DFT results

| compound | system | functional | remark | result |
|---|---|---|---|---|
| oxidative addition reaction RhH(CO)3 + H2O → RhH2(OH)(CO)3 in the gas phase | - | PBE0-D3(BJ)//ωB97X-D3(BJ) | the same calculation in ωB97M-V missed its lab check on transition metals' reaction enthalpies; a species has a lower, rearranged form | ΔH of reaction at 298 K 89.1 kJ/mol |
| the gas-phase reaction CH3CCCCH → CH2CCCCH + H | - | rev-vdW-DF2//PBE0-D3(BJ) | - | molar reaction enthalpy at 298 K 347.0 kJ/mol |
| the gas-phase reaction P(NMe2)3 + HF → PF(NMe2)2 + HNMe2 | - | ωB97M(2)//PBE0-D3(BJ) | not checked against measurements | enthalpy change of the reaction at 298 K -48.6 kJ/mol |
| the gas-phase reaction ZrF4 → ZrF3 + F | - | ωB97M-V//PBE0-D3(BJ) | not checked against measurements | molar reaction enthalpy at 298 K 651.8 kJ/mol |
| gas-phase oxidative addition Ir(acac)(cod) + NH3 → IrH(acac)(NH2)(cod) | acac: acetylacetonate, cod: 1,5-cyclooctadiene | ωB97M-V//ωB97X-D3(BJ) | this method missed its lab check on transition metals' reaction enthalpies; a species has a lower, rearranged form | ΔH of reaction at 298 K 52.6 kJ/mol; free enthalpy of reaction Δ_rG at 100 °C and 1 bar 110.3 kJ/mol; free enthalpy of reaction Δ_rG at 200 °C and 1 bar 125.7 kJ/mol; free enthalpy of reaction Δ_rG at 300 °C and 1 bar 140.9 kJ/mol; free enthalpy of reaction Δ_rG at 400 °C and 1 bar 155.9 kJ/mol |
| the gas-phase reaction Co(tmeda)Cl2 → CoCl2 + tmeda | tmeda: tetramethylethylenediamine | ωB97M(2)//PBE0-D3(BJ) | not checked against measurements | molar reaction enthalpy at 298 K 226.2 kJ/mol |
| the gas-phase silylation SnCl2 + SiH4 → Sn(SiH3)Cl + HCl | - | r2SCAN-D4//ωB97X-D3(BJ) | not checked against measurements | ΔH of reaction at 298 K 137.8 kJ/mol |
| gas-phase ligand-exchange reaction CuI + BH3 → CuH + BH2I | - | ωB97M-V//ωB97X-D3(BJ) | not checked against measurements | ΔH of reaction at 298 K 91.2 kJ/mol; free enthalpy of reaction Δ_rG at 100 °C and 1 bar 88.8 kJ/mol; free enthalpy of reaction Δ_rG at 200 °C and 1 bar 88.2 kJ/mol; free enthalpy of reaction Δ_rG at 300 °C and 1 bar 87.4 kJ/mol; free enthalpy of reaction Δ_rG at 400 °C and 1 bar 86.6 kJ/mol |
| gas-phase reaction Al(OtBu)3 + H2S → Al(OtBu)2(SH) + tBuOH | - | r2SCAN-D4//PBE0-D3(BJ) | not checked against measurements | enthalpy change of the reaction at 298 K 27.4 kJ/mol |
| gas-phase reaction La(iPrCp)3 + HF → La(iPrCp)2F + iPrCpH | - | PBE0-D3(BJ) | not checked against measurements | enthalpy change of the reaction at 298 K -11.2 kJ/mol; molar reaction entropy Δ_rS_m at 298 K and 1 bar 71 J/(mol K) |
| formation of OsO2(CH3O)(OH) from OsO4 and CH4 via gas-phase addition | - | r2SCAN-D4//ωB97X-D3(BJ) | not checked against measurements | ΔH of reaction at 298 K 23.9 kJ/mol |
| bimolecular gas-phase abstraction step H + RuOF4 → RuOF3 + HF | - | r2SCAN-D4//ωB97X-D3(BJ) | the same calculation in ωB97M-V missed its lab check on transition metals' reaction enthalpies | ΔH of reaction at 298 K -227.7 kJ/mol |
| gas-phase reaction Ba(OEt)2 → Ba(OH)(OEt) + C2H4 | - | CCSD(T)//PBE0-D3(BJ) | not checked against measurements | enthalpy change of the reaction at 298 K 52.0 kJ/mol |
| gas-phase ligand-exchange reaction MoOCl4 + AlI3 → MoOCl3I + AlClI2 | - | CCSD(T)//ωB97X-D3(BJ) | not checked against measurements | ΔH of reaction at 298 K -15.7 kJ/mol |
| gas-phase reaction AlCl2(OiPr) → AlCl2(OH) + propene | - | ωB97M(2)//PBE0-D3(BJ) | not checked against measurements | enthalpy change of the reaction at 298 K 60.0 kJ/mol |
| reaction of Nb(CH3)3Cl2 with HCl to form Nb(CH3)2Cl3 and CH4 in the gas phase | - | ωB97M-V//ωB97X-D3(BJ) | this method missed its lab check on transition metals' reaction enthalpies | ΔH of reaction at 298 K -148.2 kJ/mol; free enthalpy of reaction Δ_rG at 100 °C and 1 bar -145.4 kJ/mol; free enthalpy of reaction Δ_rG at 200 °C and 1 bar -145.0 kJ/mol; free enthalpy of reaction Δ_rG at 300 °C and 1 bar -144.6 kJ/mol; free enthalpy of reaction Δ_rG at 400 °C and 1 bar -144.0 kJ/mol |
| the gas-phase reaction Al(OiPr)3 → AlH(OiPr)2 + Me2CO | - | ωB97M-V//PBE0-D3(BJ) | not checked against measurements | enthalpy change of the reaction at 298 K 176.1 kJ/mol; ΔG_rxn at 298 K and 1 bar 116 kJ/mol; ΔG_rxn at 500 K and 1 bar 73 kJ/mol; ΔG_rxn at 700 K and 1 bar 30 kJ/mol |
| the gas-phase reaction AlHF2 → AlF + HF | - | ωB97M(2)//PBE0-D3(BJ) | the same calculation in ωB97M-V missed its lab check | molar reaction enthalpy at 298 K 224.0 kJ/mol |
| gas-phase reaction SnMe3(NHEt) → SnHMe3 + HN=CHMe | - | ωB97M-V//PBE0-D3(BJ) | not checked against measurements | enthalpy change of the reaction at 298 K 84.5 kJ/mol; ΔG_rxn at 298 K and 1 bar 39 kJ/mol; ΔG_rxn at 500 K and 1 bar 6 kJ/mol; ΔG_rxn at 700 K and 1 bar -27 kJ/mol |
| gas-phase reaction AlMe2(OiPr) + HF → AlMe2F + iPrOH | - | ωB97M(2)//PBE0-D3(BJ) | not checked against measurements | enthalpy change of the reaction at 298 K -49.9 kJ/mol |
| the gas-phase reaction Si(CH3)3(NHSi(CH3)3) + SiCl(OSiH3)3 → SiCl(CH3)3 + Si(CH3)3(NHSi(OSiH3)3) | second reactant: a molecular model of a chloride; surface modeled: silica | ωB97M-V//ωB97X-D3(BJ) | not checked against measurements | ΔH of reaction at 298 K -33.2 kJ/mol; free enthalpy of reaction Δ_rG at 100 °C and 1 bar -23.2 kJ/mol; free enthalpy of reaction Δ_rG at 200 °C and 1 bar -20.9 kJ/mol; free enthalpy of reaction Δ_rG at 300 °C and 1 bar -18.7 kJ/mol; free enthalpy of reaction Δ_rG at 400 °C and 1 bar -16.5 kJ/mol |
| gas-phase reaction CH2CCHC(CH2)OH → CH2CCHCCH + H2O | - | PBE0-D3(BJ) | not checked against measurements | molar reaction enthalpy at 298 K 152.8 kJ/mol; ΔrS at 298 K, 1 bar 163 J/(mol K) |
| reaction of ZrCl4 with N2H4 to form Zr(NH2NH)Cl3 and HCl in the gas phase | - | r2SCAN-D4//ωB97X-D3(BJ) | the same calculation in ωB97M-V missed its lab check on transition metals' reaction enthalpies | ΔH of reaction at 298 K 18.9 kJ/mol |
| gas-phase reaction Si2H6 + NH3 → SiH2(SiH3)(NH2) + H2 | - | r2SCAN-D4//PBE0-D3(BJ) | - | enthalpy change of the reaction at 298 K -27.3 kJ/mol |